[MACE-MPA-0 (machine-learned potential)] TaW3 (space group P4/mmm), Zr substituting for Ta, 1 in 8: ΔE_sub = 0.78 eV
[SOGGA11] Sn4InCu3Sr2 (space group P-4m2), Li_{Cu} defect (5-fold site), 1-in-12 replacement (remark: doubtful: it includes the strain energy of another functional's geometry): ΔE_sub = -0.65 eV
[PBEsol] Cu3Mg2P (space group P63/mmc), Au_{Mg} defect, 1-in-12 replacement: ΔE_sub = 0.05 eV
[SG4] MgYCu (space group Pbcm), Au substituting for Mg, 1 in 8: ΔE_sub = -1.28 eV
[HSE06] β-PbO2 (space group P42/mnm), Re substituting for Pb, 1 in 8 (remark: doubtful: it includes the strain energy of another functional's geometry): ΔE_sub = -2.44 eV
[PBEsol] Zn4YMg8 (space group I4/mmm), Cu_{Mg} defect (14-fold site), 1-in-32 replacement (remark: doubtful): ΔE_sub = 0.35 eV
[HSE06] Ru2Sr3LiO9 (space group P-3), W_{Sr} defect (site 1 of 2), 1-in-9 replacement (remark: doubtful: it includes the strain energy of another functional's geometry): ΔE_sub = 2.66 eV
[AM05] Ag3AuSc2 (space group P4mm), Pb_{Ag} defect (next to 5 Ag and 5 Sc), 1-in-12 replacement (remark: doubtful: it includes the strain energy of another functional's geometry): ΔE_sub = 0.36 eV
[PET-MAD-S 1.6 (machine-learned potential)] 1T-SiTe2 (space group P-3m1), Ru_{Si} defect, 1-in-9 replacement (remark: doubtful: it includes the strain energy of another functional's geometry): ΔE_sub = -0.86 eV
[r²SCAN] Li6S2Se (space group C2/m), P substituting for S, 1 in 8: ΔE_sub = 3.58 eV
[r²SCAN] Pd3Te8 (space group R-3), Sn_{Pd} defect, 1-in-9 replacement: ΔE_sub = 1.08 eV
[r²SCAN] Cu2Ti (space group P63/mmc), Fe_{Cu} defect (site 1 of 2), 1-in-24 replacement: ΔE_sub = 0.87 eV
[optB86b-vdW] Ca3Zn8In3 (space group C2/m), Cd substituting for In (8-fold site), 1 in 6 (remark: doubtful: it includes the strain energy of another functional's geometry): ΔE_sub = 0.05 eV
[r²SCAN] Al2GaIn3N6 (space group C2), Zn_{Al} defect, 1-in-8 replacement: ΔE_sub = 4.49 eV
[r²SCAN] BiAs3Se6 (space group P21/m), Sb_{Se} defect (site 2 of 6), 1-in-24 replacement: ΔE_sub = 1.21 eV
[mBEEF] ordered Mg0.5Cd0.5S0.5Te0.5 (space group I212121), As_{S} defect, 1-in-8 replacement (remark: doubtful: it includes the strain energy of another functional's geometry): ΔE_sub = 2.53 eV